{"formula": "wurtzite AlN", "sg": "P63mc", "case": "Hf on Al's site next to a vacancy of Al, charge 0, spin 1, about Cs symmetry, nucleus: N with 2 Al at 1.81 Å and 1 Hf at 1.95 Å, 3.31 Å from the atom with the most spin", "xc": "DD-PBE0 on HSE06 geometries", "isotropic ¹⁴N hyperfine coupling a [MHz]": 2.59, "axial ¹⁴N hyperfine coupling b (A∥ = a + 2b) [MHz]": 1.07, "quadrupole coupling eQVzz/h of ¹⁴N [MHz]": -1.30, "net spin on the atom (in its Voronoi cell) [electrons]": 0.045}